Computed values

With r2SCAN+rVV10, we obtain for Hf2Te (C2/m) a mass per unit volume of 11.28 g/cc, an E_compound − E_competing phases of 4 meV per atom, a cohesion energy of 5.88 eV/atom and a N(E_F) of 0.44 per eV per atom.

Calculations on Sn₂GeBr₅ (#164) with r2SCAN+rVV10 yield a mass per unit volume of 4.49 g/cc, a cohesion energy of 2.98 eV/atom and a N(E_F) of 0.003 per eV per atom.